Calculated properties

According to r2SCAN, intermetallic Nb3Mo3Al2 in R32 has an imaginary part of the interband dielectric function at 3 eV of 24 and an imaginary part of the interband dielectric function at 5 eV of 14. According to r2SCAN, intermetallic Sr2AuGa5 in Cmcm has an imaginary part of the interband dielectric function at 3 eV of 15 and an imaginary part of the interband dielectric function at 5 eV of 4.7. At the r2SCAN level, intermetallic TaNbPt in Fmm2 shows an imaginary part of the interband dielectric function at 3 eV of 18 and an imaginary part of the interband dielectric function at 5 eV of 14. At the r2SCAN level, YPd2Ga3 in P6/mmm shows an imaginary part of the interband dielectric function at 3 eV of 11 and an imaginary part of the interband dielectric function at 5 eV of 9.4. At the r2SCAN level, intermetallic Lu2OsPd in P4/mmm shows an imaginary part of the interband dielectric function at 0.5 eV of 61, an imaginary part of the interband dielectric function at 0.75 eV of 44, an imaginary part of the interband dielectric function at 1 eV of 36, an imaginary part of the interband dielectric function at 1.25 eV of 20, an imaginary part of the interband dielectric function at 1.5 eV of 18 and an imaginary part of the interband dielectric function at 2 eV of 19. According to r2SCAN, Sr2AuGa3Al4 in P-4m2 has an imaginary part of the interband dielectric function at 3 eV of 21 and an imaginary part of the interband dielectric function at 5 eV of 5.0. According to r2SCAN, W12SiB6 in Im-3 has an imaginary part of the interband dielectric function at 0.5 eV of 114, an imaginary part of the interband dielectric function at 0.75 eV of 63, an imaginary part of the interband dielectric function at 1 eV of 40, an imaginary part of the interband dielectric function at 1.25 eV of 31, an imaginary part of the interband dielectric function at 1.5 eV of 30 and an imaginary part of the interband dielectric function at 2 eV of 25. According to r2SCAN, intermetallic ScAu4ZnAl2 in R-3m has an imaginary part of the interband dielectric function at 3 eV of 13 and an imaginary part of the interband dielectric function at 5 eV of 5.0. According to r2SCAN, La2NCl in R-3m has an imaginary part of the interband dielectric function at 3 eV of 1.7 and an imaginary part of the interband dielectric function at 5 eV of 6.5. According to r2SCAN, intermetallic ZrNbCu2Sn4 in P4mm has an imaginary part of the interband dielectric function at 0.5 eV of 41, an imaginary part of the interband dielectric function at 0.75 eV of 34, an imaginary part of the interband dielectric function at 1 eV of 29, an imaginary part of the interband dielectric function at 1.25 eV of 28, an imaginary part of the interband dielectric function at 1.5 eV of 31 and an imaginary part of the interband dielectric function at 2 eV of 27. According to r2SCAN, intermetallic Sc2Al3 in Fdd2 has an imaginary part of the interband dielectric function at 3 eV of 12 and an imaginary part of the interband dielectric function at 5 eV of 12. According to r2SCAN, TiNb2Ir in Ama2 has an imaginary part of the interband dielectric function at 3 eV of 17 and an imaginary part of the interband dielectric function at 5 eV of 13.